| Crystal | Symmetry | Case | Method | Remark | Magnetic moment [μB/atom] |
|---|---|---|---|---|---|
| NaNiCl3 | R-3 | - | WC | - | 0.40 |
| Zr2VCr | R-3m | - | r2SCAN | - | 0.50 |
| tetragonal Cs2MoF5 | P4/mmm | (001) in-plane biaxial strain of +1.5% | r2SCAN | not the ground state | 0.38 |
| monoclinic Ti4RhAu7 | C2/m | - | PBEsol | - | 0.28 |